Calculated properties

r2SCAN+rVV10 predicts that GaSiSe3 in C2/m has an energy of formation of -0.5 eV per atom.